1. rhombohedral MgHg4Te5 (space group R3m, rhombohedral), (010) slab, 4.6 Å slab: HISS electron affinity (EA) 3.38 eV
2. tetragonal La2Pt4Al3Sn (space group P-4m2, tetragonal), Zn-for-Al substitution (Zn_Al) (4-fold site), 16.7% Zn-doped: DFT (r2SCAN) density of states within about 0.4 eV of the Fermi energy 0.529 states/eV per atom
3. monoclinic PbMn2I6 (space group C2/m, monoclinic): r²SCAN+rVV10 formation enthalpy -1.06 eV/atom
4. orthorhombic MnNi5 (space group Cmmm, orthorhombic): PBEsol+SOC density of states within about 0.2 eV of the Fermi energy 1.186 states/eV per atom, highest spin moment of any atom 3.066 Bohr magnetons, largest orbital moment magnitude on any atom 0.036 Bohr magnetons